ωB97M-V//ωB97X-D3(BJ) run on gas-phase dissociation IrCp(CO)(py)⁻ → IrCp(py)⁻ (rearranged) + CO, py: pyridine (remark: not checked against measurements) finished: dissociation energy D_0 = 1.56 eV